formula	symmetry	system	theory	result
MgCdZn₆O₈	Cm, #8	-	GGA-PBEsol	hole effective mass (harmonic mean over directions) 0.458 m_e; MgZn₃O₄–CdZn₃O₄ mixing energy (Pm endmembers as reference) 2.381 meV/atom
TiGeSi	Fdd2, #43	-	GGA-PBEsol	enthalpy of formation -0.6 eV/atom
hcp Ru	P63/mmc	(10-10) surface, 7.0 Å film	GGA-PBEsol	density of states within about 0.2 eV of the Fermi energy 1.413 states/eV per atom
Sn₃S₄Se₂	Cm, #8	-	PET-OMAD-S+D3(BJ) (machine-learned potential)	atomic volume 22 Å^3/atom
MnNiAlSi	F4̄3m, #216	(110) face, slab thickness = 8.0 Å	GGA-PBE	net magnetic moment μ 0.4 μB per atom
Pb₃S₂Se	P3̄m1, #164	-	rev-vdW-DF2	calculated largest gap near E_F 0.256 eV; calculated E_LUMO − E_HOMO 0.256 eV
InGaN2	Cm	neutral N interstitial, 36-atom cell	PBE+D3	total magnetization of the cell 1.074 μB; max. atomic spin moment m_s 0.454 μB
RuFe₂Co₂Ni	I4mm, #107	-	r²SCAN	net magnetic moment μ 1.6 μB per atom
LaBiAl₂O₆	I4̄2m, #121	(100) face, slab thickness = 10.7 Å	GGA-PBEsol	conduction band minimum below the vacuum level 3.6 eV
dibarium nitride	R3̄m, #166	(112̄0) face, slab thickness = 9.9 Å	PET-OMat-S (machine-learned potential)	γ_surf 0.2 J/m²
hexagonal Laves phase HfAl₂	-	(101̄0) face, slab thickness = 13.6 Å	GGA-PBE	γ_surf 1.7 J/m²
rock-salt CaS	Fm-3m	(001) surface, 14.1 Å film	GGA-PBE	conduction band minimum below the vacuum level 2.4 eV
Be₂Mn	P6₃/mmc, #194	-	GGA-PBEsol	atomic volume 8 Å^3/atom
copper monoxide	P4₂/mmc, #131	(101) face, slab thickness = 5.0 Å	GGA-PBEsol	γ_surf 0.6 J/m²
InGa₃Se₄	Pm, #6	-	PBE+D3(BJ)	hole effective mass (harmonic mean over directions) 0.168 m_e; polycrystalline shear modulus in the Voigt-Reuss-Hill approximation 18.34 GPa; Hill-averaged Young's modulus 45.78 GPa; ω_max(Γ) of the simulation cell 289.2 1/cm; InSe–GaSe mixing energy (R3m endmembers as reference) 14.59 meV/atom
MgCuSn	F4̄3m, #216	Cd-for-Mg substitution, site fraction 1/8	r²SCAN	density of states within about 0.4 eV of the Fermi energy 0.310 states/eV per atom